DFT results

surface dissociation step NHNH(ad) → 2 NH(ad) on ruthenium(0001) by harmonic transition-state theory on optB88-vdW//rev-vdW-DF2 (remark: the same calculation in rev-vdW-DF2 missed its lab check on barriers) → log10 of the forward rate constant in s⁻¹ at 200 °C 6.9, log10 of the forward rate constant in s⁻¹ at 300 °C 8.0, log10 of the forward rate constant in s⁻¹ at 400 °C 8.8, lg(k_rev/s⁻¹) at 300 °C, site-normalised, unit coverages -12.2, log10 of the probability of reaction per surface impingement from the gas at 300 °C 0.0
elementary step CH3C(O)2CHC(CH2)O* + * → CH3C(O)2CC(CH2)O* + H* on Mo(111) by harmonic transition-state theory on rev-vdW-DF2 (remark: this method missed its lab check on barriers) → log10 of the forward rate constant in s⁻¹ at 200 °C 5.6, log10 of the forward rate constant in s⁻¹ at 300 °C 6.9, log10 of the forward rate constant in s⁻¹ at 400 °C 7.9, lg(k_rev/s⁻¹) at 300 °C, site-normalised, unit coverages 4.5